Calculated properties

We ran HSE06 on r²SCAN geometries on an O atom (bonded to 2 In and 1 Zn at 2.00 to 2.08 Å) in amorphous InGaZnO4 of low density (5.24 g/cm³) (defect-free, quenched sample 8) (remark: such values missed their lab check; a learned potential made the glass) and found that its quadrupole coupling C_Q of ¹⁷O is 6.24 MHz.
We ran scalar-relativistic Hartree-Fock on an isolated pair of neutral Ti and Bi atoms (lowest electronic state found, relative to the separate atoms) (remark: not checked against measurements; lacks spin-orbit coupling, which matters here) and found that its interaction energy (1.8 Å apart) is 11.13 eV, its interaction energy (2 Å apart) is 5.654 eV, its interaction energy (2.2 Å apart) is 2.637 eV and its interaction energy (2.4 Å apart) is 1.129 eV.
When Hf$_{0.5}$Zr$_{0.5}$O$_2$ (polar orthorhombic, No. 29) doped with Ga and Nb on 12.5% and 12.5% of the cation sites respectively (fully relaxed at zero stress, one Hf$_{12}$Zr$_{12}$Ga$_4$Nb$_4$O$_{64}$ special quasirandom structure, uniform switching path that exchanges the polar and spacer layers) is calculated with r²SCAN+rVV10 (remark: not checked against measurements; another path to the same state is lower), the switching barrier is 34.6 meV per formula unit.
We ran DFT (r2SCAN) on Cl substituting for Si at the coincidence interface of Si-terminated NiSi2(111) with Ti-terminated TiN(111) (solute on an Si site, 0.6 Å from the interface, 0.88 nm²/solute, 7:12 matched surface cells, rotated 10.9°, TiN strained by -2.8%/-2.8%) (remark: not checked against measurements; an idealized interface, with no sites tried inside the TiN) and found that its segregation energy from a substitutional site in bulk NiSi2 (negative if bound) is -1.47 eV.